Computed values

With DD-PBE0, we obtain for Cl on O's site in amorphous In-Ga oxide (In:Ga = 1:1) (at an O site originally bonded to Ga at 1.85 Å, Ga at 1.88 Å, Ga at 2.04 Å) (remark: a learned potential made the glass; not checked against measurements; one site in one model; the ion has left its site, so it's more like an interstitial near a neutral vacancy; includes a lasting rearrangement of the glass) a transition level below conduction band (+1/-1) of -0.51 eV.
Calculations on the N dopant at the O site of amorphous In-Ga-O with cation ratio In:Ga = 2:1 (O site, originally CN = 3 with r(O–Ga) = 1.92, 1.94 Å and r(O–In) = 2.06 Å) with HISS (remark: a learned potential made the glass; not checked against measurements, and a related check on crystals missed; one site in one model) yield a transition level below conduction band (+1/-1) of 0.46 eV and a transition level above valence band (+1/-1) of 2.86 eV.
With DD-PBE0, we obtain for oxygen interstitial in a-InGaZnO4 (at a site where it rests at charge 0 as a peroxide ion, with O bonded to Zn at 1.97 Å, Zn at 2.02 Å, In at 2.52 Å, and O bonded to Ga at 1.92 Å, In at 2.23 Å) (remark: a learned potential made the glass; not checked against measurements, and a related check on crystals missed; one site in one model) a transition level below conduction band (0/-2) of 1.21 eV and a transition level above valence band (0/-2) of 2.21 eV.
Calculations on self-trapped holes (a peroxide at charge +2) in amorphous In-Ga-Zn oxide (In:Ga:Zn = 4:2:3) (on atoms within a few Å of an O site at the top of the valence band, originally bonded to Zn at 1.90 Å, In at 2.04 Å, In at 2.17 Å) with DD-PBE0 (remark: a learned potential made the glass; not checked against measurements, and a related check on crystals missed; a single hole may be bound too weakly; one site in one model) yield a transition level below conduction band (+2/+1) of 1.06 eV, a transition level below conduction band (+1/0) of 1.90 eV, a transition level above valence band (+2/+1) of 1.88 eV and a transition level above valence band (+1/0) of 1.05 eV.
With HISS, we obtain for the O-site Cl dopant in amorphous InGaZnO (In/Ga/Zn = 1/3/2) (original O-site coordination: 1 Ga + 3 Zn at 1.89, 1.99, 1.99 and 2.00 Å, respectively) (remark: a learned potential made the glass; not checked against measurements; one site in one model; the ion has left its site, so it's more like an interstitial near a neutral vacancy; includes a lasting rearrangement of the glass) a transition level below conduction band (+1/-1) of -0.43 eV.
With HSE06 (relaxed in HSE06), we obtain for interstitial O in amorphous In-Ga-Zn oxide (In:Ga:Zn = 3:2:1) (at a site where it rests at charge 0 as a peroxide ion, with O bonded to In at 2.11 Å, In at 2.34 Å, In at 2.56 Å, and O bonded to In at 2.17 Å, In at 2.26 Å, In at 2.31 Å) (remark: a learned potential made the glass; not checked against measurements, and a related check on crystals missed; one site in one model; includes a lasting rearrangement of the glass) a transition level below conduction band (0/-1) of 0.67 eV, a transition level below conduction band (-1/-2) of 1.37 eV, a transition level above valence band (0/-2) of 1.57 eV, a transition level above valence band (0/-1) of 1.92 eV and a transition level above valence band (-1/-2) of 1.23 eV.
Calculations on the N dopant at the O site of amorphous In-Ga-O with cation ratio In:Ga = 3:1 (O site, first-shell In at 2.13, 2.21, 2.31 and 2.64 Å in the undefected cell) with HISS (remark: a learned potential made the glass; not checked against measurements, and a related check on crystals missed; a single hole may be bound too weakly; one site in one model) yield a transition level below conduction band (+1/0) of 1.42 eV, a transition level below conduction band (0/-1) of 0.44 eV, a transition level above valence band (+1/0) of 1.80 eV and a transition level above valence band (0/-1) of 2.79 eV.
With DD-PBE0, we obtain for interstitial H in amorphous In-Ga-Zn oxide (In:Ga:Zn = 3:1:2) (mean over sites) (remark: a learned potential made the glass; not checked against measurements) a transition level below conduction band (+1/-1, counting only the hydride at -1) of -0.78 eV.